First-principles data

Q: What does transition-state theory on optB88-vdW//r²SCAN+rVV10 give for the reaction aniline → NHPh* + H* (by N-H scission, opening one of the surface's Si-Si bonds) on Si(100)-(2×1):Cl with one Cl per dimer atom (cell footprint 1.18 nm², gas pressure set to 10 Pa) (remark: r2SCAN+rVV10 missed its lab check on sticking probabilities; with estimated vibrations)?
A: The log10 of the forward rate constant from the adsorbed state (s⁻¹) at 250 °C is -2.7.

Task: estimate the transition-state theory on optB88-vdW//r²SCAN+rVV10 result for the reaction Mo(NMe2)4 → Mo(NMe2)3* + NMe2* (Mo(NMe2)4 = tetrakis(dimethylamido)molybdenum) at a full inhibitor layer of (dimethylamino)trimethylsilane (bound by SiMe3(NMe2) → SiC5H14N* + ½ H2; 2.0 per nm²) on clean Mo(110) (cell footprint 1.54 nm², gas pressure set to 10 Pa) (remark: not checked against measurements; a structure isn't fully relaxed; from a constrained structure, not a true saddle; the inhibitors move aside, over an unknown barrier; the top may be a constrained point on the way into the layer; with estimated vibrations).
Answer: log10 of the forward rate constant from the adsorbed state (s⁻¹) at 250 °C -24.8

Task: estimate the transition-state theory on optB88-vdW//r²SCAN+rVV10 result for the reaction Hthd → thd* + H* (by O-H scission, opening one of the surface's Si-O bonds; Hthd = 2,2,6,6-tetramethyl-3,5-heptanedione (enol)) on OH-terminated amorphous SiO2 (4.1 OH nm⁻²) (cell footprint 1.45 nm², gas pressure set to 10 Pa) (remark: r2SCAN+rVV10 missed its lab check on sticking probabilities; one patch of a glass that a learned potential made; the slab has a lower form; with estimated vibrations).
Answer: log10 of the forward rate constant from the adsorbed state (s⁻¹) at 250 °C -1.4

Task: estimate the transition-state theory on HSE06-D3(BJ)//r²SCAN+rVV10 result for the reaction [C2F3O2]* + Hf(NMe2)4 → NMe2* + [C2F3O2]Hf(NMe2)3* (Hf(NMe2)4 = tetrakis(dimethylamido)hafnium) at a full inhibitor layer of CF3COOH (bound by CF3COOH + OH* → C2O2F3* + H2O; 4.2 per nm²), less one molecule per cell, on OH-terminated amorphous HfO2 (6.7 OH nm⁻²) (cell footprint 1.19 nm², gas pressure set to 10 Pa) (remark: not checked against measurements; from a constrained structure, not a true saddle; one patch of a glass that a learned potential made; the constraint may raise the top; with estimated vibrations).
Answer: log10 of the forward rate constant from the adsorbed state (s⁻¹) at 250 °C 0.3

Q: What does transition-state theory on rev-vdW-DF2//r²SCAN+rVV10 give for the reaction [C2H3O2]* + Ru(tmm)(CO)3 → [C2H3O2]Ru(tmm)(CO)2* + CO (Ru(tmm)(CO)3 = tricarbonyl(trimethylenemethane)ruthenium) at a full inhibitor layer of acetic acid (bound by AcOH + OH* → C2H3O2* + H2O; 3.4 per nm²) on native oxide of tungsten, modeled as amorphous WO3 with 4.1 OH per nm² (cell footprint 1.46 nm², gas pressure set to 10 Pa) (remark: not checked against measurements; an unconfirmed saddle; one patch of a glass that a learned potential made; with estimated vibrations)?
A: The log10 of the forward rate constant from the adsorbed state (s⁻¹) at 250 °C is -5.4.

Q: What does transition-state theory on optB88-vdW//r²SCAN+rVV10 give for the reaction [C4H9S]* + HfCl4 → Cl* + [C4H9S]HfCl3 at a full inhibitor layer of butanethiol (bound by BuSH + OH* → C4H9S* + H2O; 5.6 per nm²), less one molecule per cell, on Cu2O(100) with 5.6 bridging OH per nm² (a model of copper's native oxide) (1.43 nm² cell, gas at 10 Pa) (remark: not checked against measurements; from a constrained structure, not a true saddle; the true top may be higher; with estimated vibrations)?
A: The log10 of the forward rate constant from the adsorbed state (s⁻¹) at 250 °C is -9.1.

Task: estimate the transition-state theory on optB88-vdW//r²SCAN+rVV10 result for the reaction Hf(MeCp)2Me(OMe) → Hf(MeCp)2(OMe)* + Me* (Hf(MeCp)2Me(OMe) = methoxo(methyl)bis(methylcyclopentadienyl)hafnium) at a full inhibitor layer of acetylacetone (enol) (bound by Hacac → C5H7O2* + ½ H2; 2.5 per nm²) on clean Ru(0001) (cell footprint 1.57 nm², gas pressure set to 10 Pa) (remark: not checked against measurements; from a constrained structure, not a true saddle; with estimated vibrations).
Answer: log10 of the forward rate constant from the adsorbed state (s⁻¹) at 250 °C 0.5

Task: estimate the transition-state theory on optB88-vdW//r²SCAN+rVV10 result for the reaction Ru(tmm)(CO)3 → Ru(tmm)(CO)2* + CO (Ru(tmm)(CO)3 = tricarbonyl(trimethylenemethane)ruthenium) at a full inhibitor layer of acetic acid (bound by AcOH + OH* → C2H3O2* + H2O; 4.5 per nm²) on hydroxylated m-ZrO2(-111) slab carrying 4.5 bridging OH per nm² (cell footprint 1.33 nm², gas pressure set to 10 Pa) (remark: not checked against measurements; from a constrained structure, not a true saddle; with estimated vibrations).
Answer: log10 of the forward rate constant from the adsorbed state (s⁻¹) at 250 °C -21.5

Task: estimate the transition-state theory on optB88-vdW//r²SCAN+rVV10 result for the reaction O-[C4H12NSi]* + Hf(NMe2)4 → O-Hf(NMe2)3* + [C4H12NSi]NMe2 (Hf(NMe2)4 = tetrakis(dimethylamido)hafnium) at a full inhibitor layer of bis(dimethylamino)dimethylsilane (bound by SiMe2(NMe2)2 + H* → SiC4H12N* + C2H7N; 1.8 per nm²) on OH-terminated amorphous Al2O3 (7.2 OH nm⁻²) (cell footprint 1.11 nm², gas pressure set to 10 Pa) (remark: not checked against measurements; from a constrained structure, not a true saddle; one patch of a glass that a learned potential made; the slab has a lower form; with estimated vibrations).
Answer: log10 of the forward rate constant from the adsorbed state (s⁻¹) at 250 °C -12.8

Q: What does transition-state theory on optB88-vdW//r²SCAN+rVV10 give for the reaction O-H* + MoO2Cl2 → O-MoOCl2(OH)* at a full inhibitor layer of trimethoxy(propyl)silane (bound by Si(nPr)(OMe)3 + H* → SiC5H13O2* + CH4O; 1.6 per nm²) on OH-terminated amorphous Ta2O5 (4.7 OH nm⁻²) (cell footprint 1.27 nm², gas pressure set to 10 Pa) (remark: not checked against measurements; one patch of a glass that a learned potential made; the slab has a lower form; with estimated vibrations)?
A: The log10 of the forward rate constant from the adsorbed state (s⁻¹) at 400 °C is 3.0.

Task: estimate the transition-state theory on optB88-vdW//r²SCAN+rVV10 result for the reaction Ru(tmm)(CO)3 → Ru(tmm)(CO)2* + CO (Ru(tmm)(CO)3 = tricarbonyl(trimethylenemethane)ruthenium) at a full inhibitor layer of ethanol (bound by EtOH + OH* → C2H5O* + H2O; 4.1 per nm²), less one molecule per cell, on amorphous TiO2 with 4.1 OH per nm² (1.46 nm² cell, gas at 10 Pa) (remark: not checked against measurements; an unconfirmed saddle; one patch of a glass that a learned potential made; with estimated vibrations).
Answer: log10 of the forward rate constant from the adsorbed state (s⁻¹) at 250 °C -2.5

Q: What does transition-state theory on ωB97M-V//r²SCAN+rVV10 give for the reaction N-H* + Hf(MeCp)2Me2 → N-Hf(MeCp)Me2* + MeCpH (Hf(MeCp)2Me2 = dimethylbis(methylcyclopentadienyl)hafnium) on amorphous Si3N4 surface with 4.3 NH2 nm⁻² and 4.3 NH nm⁻² (cell footprint 2.33 nm², gas pressure set to 10 Pa) (remark: r2SCAN+rVV10 missed its lab check on sticking probabilities; its edge-sharing tetrahedra may be unusually reactive; one patch of a glass that a learned potential made; the slab has a lower form; with estimated vibrations)?
A: The log10 of the forward rate constant from the adsorbed state (s⁻¹) at 250 °C is -7.8.

Q: What does transition-state theory on optB88-vdW//r²SCAN+rVV10 give for the reaction HfCl4 → HfCl3* + Cl* at a full inhibitor layer of acetylacetone (enol) (bound by Hacac → C5H7O2* + ½ H2; 2.4 per nm²) on clean Pt(111) (cell footprint 1.67 nm², gas pressure set to 10 Pa) (remark: not checked against measurements; with estimated vibrations)?
A: The log10 of the forward rate constant from the adsorbed state (s⁻¹) at 250 °C is 5.7.

Task: estimate the transition-state theory on rev-vdW-DF2//r²SCAN+rVV10 result for the reaction Hf(MeCp)2Me(OMe) → C14H19HfO* + H* (by C-H scission; Hf(MeCp)2Me(OMe) = methoxo(methyl)bis(methylcyclopentadienyl)hafnium) at a full inhibitor layer of butylphosphonic acid (bound by BuPO3H2 → PC4H10O3* + ½ H2; 5.4 per nm²) on clean W(110) (cell footprint 1.48 nm², gas pressure set to 10 Pa) (remark: not checked against measurements; from a constrained structure, not a true saddle; the inhibitors move aside, over an unknown barrier; with estimated vibrations).
Answer: log10 of the forward rate constant from the adsorbed state (s⁻¹) at 250 °C -68.2

Task: estimate the transition-state theory on rev-vdW-DF2//r²SCAN+rVV10 result for the reaction O-H* + RuCp2 → O-Ru(C5H5)* + CpH (RuCp2 = bis(cyclopentadienyl)ruthenium) on wurtzite CoO(0001) with 5.7 bridging OH per nm² (a model of native cobalt oxide) (cell footprint 1.40 nm², gas pressure set to 10 Pa) (remark: this method missed its lab check on sticking probabilities; this method nearly closes the oxide's gap; with estimated vibrations).
Answer: log10 of the forward rate constant from the adsorbed state (s⁻¹) at 250 °C -2.6

Q: What does transition-state theory on rev-vdW-DF2//r²SCAN+rVV10 give for the reaction Hf(NMe2)4 → C8H23HfN4* + H* (by C-H scission; Hf(NMe2)4 = tetrakis(dimethylamido)hafnium) at a full inhibitor layer of ethanol (bound by EtOH → C2H5O* + ½ H2; 4.7 per nm²), less one molecule per cell, on clean Cu(111) (cell footprint 1.48 nm², gas pressure set to 10 Pa) (remark: not checked against measurements; from a constrained structure, not a true saddle; the inhibitors move aside, over an unknown barrier; with estimated vibrations)?
A: The log10 of the forward rate constant from the adsorbed state (s⁻¹) at 250 °C is 2.2.